Simulation summary

Formula & Space group & Method & Density ρ [g/cm³] & avg. NN distance r$_{NN}$ [angstrom] & Cell parameter a [angstrom] & avg. NN distance at the Cd site (16 neighbors) [angstrom] \\
\hline
cubic Cu$_4$CdCa & F-43m & DFT (r2SCAN) & 7.317 & 2.671 & 7.174 & 3.006 \\